NbNiCuAl in No. 216 / MACE-MPA-0 (machine-learned potential) / lowest Γ-point phonon frequency excluding acoustic modes (imaginary reported as negative) 128.2 cm⁻¹